wurtzite aluminium arsenide; GW (G₀W₀@PBE); calculated minimum direct energy gap: 2.453 eV; vs experimental value: AlAs (zincblende, F-43m): smallest direct gap 3.02 eV (300 K)
orthorhombic CdGeNa2O4 [Pmm2]; DFT-PBE; V/N: 12.3 Å³ per atom
trigonal ordered AlAs0.5Sb0.5 [P3m1]; r2SCANh; calculated minimum direct energy gap: 1.471 eV
ScCu2 [I4/mmm]; DFT-PBE; (ρλ)_ab: 13.09 10⁻¹⁶ Ω m²; ρλ along the c-axis: 15.03 10⁻¹⁶ Ω m²